Calculated properties

formula, case, theory, remark, bond dissociation energy at 0 K [eV]
the gas-phase dissociation MgCp(vinyl) → MgCp + C2H3, -, PBE0-D3(BJ)//ωB97X-D3(BJ), not checked against measurements, 2.92
gas-phase dissociation MnCp(C2H4)(CO)2 → Mn(C2H4)(CO)2 + Cp, -, ωB97M-V//ωB97X-D3(BJ), not checked against measurements; the double hybrid and the other functionals disagree, 3.68
the gas-phase dissociation Hf(NiPr2)(OMe)3 → Hf(OMe)3 + NiPr2, -, PBE0-D3(BJ)//ωB97X-D3(BJ), not checked against measurements, 3.81
the gas-phase dissociation Co(C2Me2)(CO)2(NO) → Co(C2Me2)(CO)2 + NO, C2Me2: 2-butyne, PBE0-D3(BJ)//ωB97X-D3(BJ), not checked against measurements, 1.02